Simulation summary

diffusion of the interstitial O along the Σ9 (221)[1-10] symmetric tilt grain boundary in CsCl-type RuAl by RPBE (remark: not checked against measurements) → segregation energy of the defect from the RuAl lattice interior (negative = trapped at the boundary) -1.28 eV